Within r2SCAN+rVV10//rev-vdW-DF2, the reaction Rh(cyclo[CCH2CH2CHCHCH2CH2CH])(Cp)* → Rh(Cp)* + cyclo[CCH2CH2CHCHCH2CH2CH]* on Rh(211) (remark: this method puts whole depositions too far uphill; the slab's lower magnetic state isn't used) is found to have an energy change of the surface reaction, each species adsorbed on its own of -0.23 eV.
Within HSE, Li on Ga's site next to interstitial H in beta-Ga2O3 (C2/m) (in its lowest form at each charge) (remark: not checked against measurements) is found to have a (1+/0) level relative to the valence band maximum of 1.07 eV, a linear pressure coefficient of ε(+1/0) − E_VBM of -10 meV/GPa and a pressure coefficient of EC − ε(+1/0) of 56 meV/GPa.
An O atom (bonded to 1 In and 2 Ga; 2.41 Å from the defect) at interstitial H (charge +1; as a hydroxyl; nearest metals Ga at 2.5 Å, In at 2.7 Å, Ga at 2.8 Å, In at 3.1 Å and Ga at 3.2 Å) in non-crystalline In–Ga–Zn oxide with [In]:[Ga]:[Zn] = 1:4:1 was studied in r²SCAN (remark: such values missed their lab check; a learned potential made the glass), where its ¹⁷O quadrupolar coupling constant C_Q equals 3.86 MHz and its asymmetry ηQ of the quadrupole coupling tensor equals 0.45.
the gas-phase dissociative ionization e⁻ + InCpMe → InMe⁺ + Cp + 2 e⁻ was studied in PBE0-D3(BJ)//ωB97X-D3(BJ) (remark: not checked against measurements), where its Eth (thermochemical, 0 K) equals 8.50 eV.